Q: What does PBEsol give for In2TiN3 in Cmmm?
A: The lowest optical phonon at the zone centre (negative if imaginary) is -126.1 cm⁻¹.

Task: estimate the r2SCAN result for the Mn-Pt compound MnPt7 in #166.
Answer: volume 15.2 Å³/atom

Task: estimate the r²SCAN+rVV10 result for the bismuth chromium chloride BiCrCl6 in #5.
Answer: density 3.700 g/cm³, mean distance to the nearest neighbour 2.403 Å, lattice constant a 6.499 Å, lattice constant b 11.31 Å, lattice constant c 6.177 Å and β of the conventional cell 110.6 °

Q: What does LDA (VWN) give for the Co-Cu compound CoCu2 in #139?
A: The net magnetic moment is 0.50 μB/atom.

Q: What does r2SCAN give for CuScSeTe in #160 (-4.5% strain along the [11-20] axis, no transverse cell relaxation)?
A: The energy relative to the unstrained cell is 15.46 meV/atom and the uniaxial stress, positive in tension is -3.986 GPa.

Task: estimate the MS1 result for C2H6Br5SeTa in #36 (remark: doubtful: it includes the strain energy of another functional's geometry).
Answer: formation energy -0.53 eV/atom

Task: estimate the PBEsol result for the copper indium antimonide Cu2In3Sb2 in #12.
Answer: density of states within about 0.2 eV of the Fermi level 0.375 states/eV per atom

Q: What does PBEsol give for the nickel telluride NiTe in #87?
A: The calculated band gap is 0.00 eV.